DFT results

At the DFT-HSE06 level, Ag on Ga's site in zinc-blende GaP (F-43m) (in its lowest form at each charge) (remark: not checked against measurements) shows an isotropic elastic dipole in charge state -2 with the Fermi level at the VBM (positive for lattice expansion) of 2.9 eV.

At the DFT-r2SCAN level, vanadium at the Mg position in rock-salt MgO (minimum-energy configuration at every charge state) (remark: the supercell may bias an open shell's anisotropy; not checked against measurements) shows a principal value of the isotropic elastic dipole tensor, P, for q = 0 (positive = expansive) of 1.8 eV.

At the DFT-PBEsol level, a complex of a vacancy on the Si sublattice and Ge at the Si position in 3C-SiC (F-43m, No. 216) (in the lowest-energy configuration along its migration path) (remark: a rival form or path lies close; not checked against measurements) shows an isotropic elastic dipole in charge state -1 with the Fermi level at the VBM (positive for lattice expansion) of 6.9 eV.

According to RPBE, Be on Ag's site in Ag (Fm-3m) (remark: the same calculation in PBEsol missed its lab check) has a diagonal component of the isotropic elastic dipole tensor, P11 = P22 = P33 (positive for lattice expansion) of -4.1 eV.

According to DFT-HSE06, a complex of a vacancy on the Zn sublattice and Cl at the S position in zinc-blende ZnS (F-43m, No. 216) (minimum-energy configuration at every charge state) (remark: not checked against measurements) has an isotropic elastic dipole in charge state -1 with the Fermi level at the VBM (positive for lattice expansion) of -1.8 eV.

At the DFT-HSE06 level, Ag at the Ga position in ZB GaAs (minimum-energy configuration at every charge state) shows an isotropic elastic dipole in charge state -2 with the Fermi level at the VBM (positive for lattice expansion) of 3.3 eV.

According to DFT-PBEsol, a substitutional Ta impurity in bcc Fe (Im-3m, No. 229) (remark: the same calculation in RPBE missed its lab check) has a diagonal component of the isotropic elastic dipole tensor, P11 = P22 = P33 (positive for lattice expansion) of 10.4 eV.

According to DFT-r2SCAN, interstitial K in cubic BAs (F-43m) (in the lowest form on its migration path) (remark: not checked against measurements) has an isotropic elastic dipole in charge state +1 with the Fermi level at the VBM (positive for lattice expansion) of 27.9 eV.

At the DFT-PBEsol level, interstitial Zr in zinc-blende InP (in the lowest-energy configuration along its migration path) (remark: the same calculation in r2SCAN missed its lab check) shows an isotropic elastic dipole in charge state +4 with the Fermi level at the VBM (positive for lattice expansion) of 15.5 eV.

According to DFT-r2SCAN, W at the Cd position in zinc-blende CdTe (F-43m, No. 216) (minimum-energy configuration at every charge state) (remark: not checked against measurements) has an isotropic elastic dipole in charge state +2 with the Fermi level at the VBM (positive for lattice expansion) of 1.6 eV.

According to DFT-r2SCAN, In at the Zn position in sphalerite ZnSe (minimum-energy configuration at every charge state) (remark: not checked against measurements) has an isotropic elastic dipole in charge state +1 with the Fermi level at the VBM (positive for lattice expansion) of 6.1 eV.

According to DFT-r2SCAN, a substitutional Fe impurity in C (Fd-3m, No. 227) (minimum-energy configuration at every charge state) has a principal value of the isotropic elastic dipole tensor, P, for q = 0 (positive = expansive) of 22.4 eV.